Calculated properties

RPBE-D3//r²SCAN+rVV10 run on SiMe3Cl adsorbed on bare Si0.5Ge0.5(100), with buckled dimers (p(2×2)), coverage 0.82 per nm², reacted: split into SiC3H9 (on Ge) and Cl (on Si), 1 Si-Cl bond opened (remark: the same calculation in r2SCAN+rVV10 missed its lab check; one random arrangement of the alloy; other products may be lower) finished: energy change on reactive adsorption of the gas-phase molecule (negative if exothermic) = -1.62 eV
r²SCAN+rVV10 run on Si(100)-(2×1) with one NH2 and one H on each dimer (NH2 all on the same side of the row) and adsorbed CF2, coverage 0.85 per nm², reacted: CHF2 (with H from the surface, on N) (remark: not checked against measurements; other products may be lower) finished: energy change on reactive adsorption of the gas-phase molecule (negative if exothermic) = -2.93 eV
RPBE-D3//r²SCAN+rVV10 run on HBr adsorbed on amorphous InGaZnO4 with 6.9 OH per nm², coverage 0.86 per nm², reacted: split into Br (on Ga) and H (on O), 1 Br-H bond opened (remark: not checked against measurements; one small patch, and a learned potential made the glass; the surface is metastable, as it has a lower form; other products may be lower) finished: energy change on reactive adsorption of the gas-phase molecule (negative if exothermic) = -2.09 eV
vdW-DF2 run on InMe3 adsorbed on bare θ-TaN(0001), ending in Ta, coverage 1.12 per nm², reacted: split into InCH3 (on Ta), CH2 (on Ta), H (on Ta) and CH3 (on Ta), 2 In-C and 1 C-H bonds opened (remark: the same calculation in r2SCAN+rVV10 missed its lab check; the surface is metastable, as it has a lower form; other products may be lower) finished: energy change on reactive adsorption of the gas-phase molecule (negative if exothermic) = -5.34 eV
ωB97M-V//r²SCAN+rVV10 run on SiH3 adsorbed on α-cristobalite SiO2(101) with 2.4 OSiMe3 and 2.4 OH per nm², coverage 0.61 per nm², reacted: split into SiCH5 (with CH3 from the surface, unbound) and H (on Si), 1 Si-H bond opened (remark: not checked against measurements; one of several forms of this termination; other products may be lower) finished: energy change on reactive adsorption of the gas-phase molecule (negative if exothermic) = -0.25 eV
rev-vdW-DF2 run on NH2 adsorbed on TiN(111), with a full layer of O in the places of the next N, and H on one O in three, coverage 1.08 per nm², reacted: NH3 (with H from the surface, unbound) (remark: not checked against measurements; an idealized termination; other products may be lower) finished: energy change on reactive adsorption of the gas-phase molecule (negative if exothermic) = -3.51 eV
rev-vdW-DF2 run on hexafluorobutadiene adsorbed on bare NiAl(110), coverage 1.08 per nm², reacted: split into 2 × F (on Al) and C4F4 (on Al and Ni), 2 C-F bonds opened (remark: the same calculation in r2SCAN+rVV10 missed its lab check; other products may be lower) finished: energy change on reactive adsorption of the gas-phase molecule (negative if exothermic) = -3.86 eV
ωB97M-V//r²SCAN+rVV10 run on HF(ads) on bare monoclinic-phase HfO2(001), coverage 0.95 per nm², reacted: split into F (on Hf) and H (on O), 1 F-H bond opened (remark: not checked against measurements; the surface is metastable, as it has a lower form) finished: energy change on reactive adsorption of the gas-phase molecule (negative if exothermic) = -3.16 eV
ωB97M-V//r²SCAN+rVV10 run on Ta(NMe2)5 adsorbed on bare α-Al2O3(0001), coverage 0.73 per nm², reacted: split into TaC8H24N4 (on Al and O) and C2H6N (on Al), 1 Ta-N bond opened (remark: not checked against measurements; other products may be lower) finished: energy change on reactive adsorption of the gas-phase molecule (negative if exothermic) = -4.39 eV
vdW-DF2 run on TiBr4 adsorbed on the bare (110) facet of W, coverage 0.88 per nm², reacted: split into TiBr2 (on W) and 2 × Br (on W), 2 Br-Ti bonds opened (remark: the same calculation in r2SCAN+rVV10 missed its lab check; other products may be lower) finished: energy change on reactive adsorption of the gas-phase molecule (negative if exothermic) = -2.52 eV
HSE06-D3//r²SCAN+rVV10 run on SiH2I2 adsorbed on hydroxylated bixbyite Y2O3(111), with 3.1 bridging OH per nm², coverage 0.52 per nm², reacted: split into SiH2 (on O) and 2 × I (on Y), 2 I-Si bonds opened (remark: not checked against measurements; other products may be lower) finished: energy change on reactive adsorption of the gas-phase molecule (negative if exothermic) = -5.44 eV
RPBE run on GeH4 adsorbed on bare Rh(111), coverage 1.01 per nm², reacted: split into GeH (on Rh) and 3 × H (on Rh), 3 Ge-H bonds opened (remark: the same calculation in r2SCAN+rVV10 missed its lab check) finished: energy change on reactive adsorption of the gas-phase molecule (negative if exothermic) = -2.81 eV